crystal  case  theory  remark  Morse-estimated fundamental ν<sub>01</sub> [cm^-1]
hydroxylated (101) face of α-cristobalite SiO<sub>2</sub> with 4.9 OH nm⁻² present as single silanols  band of the O-H stretch of hydrogen-bonded OH bonded to Si (the higher in wavenumber of 2 such; one mode per cell) at the reacting site after the step O-MoCl4* + H2O → O-MoCl3(OH)* + HCl (earlier: MoCl5 binds at O-H and loses Cl as HCl), A<sub>cell</sub> = 1.6 nm²  r2SCAN+rVV10  such values missed their lab check in r2SCAN+rVV10; the product may have lower forms; rough for a hydrogen-bonded group  3440
zincblende ZnS(110) surface with one H<sub>2</sub>S adsorbed per surface Zn atom and 1/3 of the molecules dissociated to SH + H  band of the S-H stretch of hydrogen-bonded SH2 bonded to Zn (one mode per cell) at the reacting site before the step S-H* + SiMe3(NMe2) → S-SiMe3* + HNMe2, A<sub>cell</sub> = 1.2 nm²  r2SCAN+rVV10  rough for a hydrogen-bonded group  2059
hydroxylated monoclinic HfO2(-111), with 2.3 terminal OH and 2.3 bridging OH per nm²  band of the O-H stretch of hydrogen-bonded OH bonded to two Hf (the higher in wavenumber of 2 such; one mode per cell) at the reacting site after the step O-H* + SiCl4 → O-SiCl3* + HCl, 1.3 nm² cell  r2SCAN+rVV10  such values missed their lab check in r2SCAN+rVV10; the product may have lower forms; rough for a hydrogen-bonded group  3197
amorphous InGaZnO<sub>4</sub> surface model (OH coverage = 6.9 nm⁻²)  band of the O-H stretch of hydrogen-bonded OH bonded to Ga and In (the lower in wavenumber of 2 such; one mode per cell) at the reacting site before the step O-SiH2(NEt2)* + H2O → O-SiH2(OH)* + HNEt2 (earlier: SiH2(NEt2)2 binds at O-H and loses NEt2 as HNEt2), A<sub>cell</sub> = 1.2 nm²  r2SCAN+rVV10  such values missed their lab check in r2SCAN+rVV10; one small patch, and a learned potential made the glass; rough for a hydrogen-bonded group  2969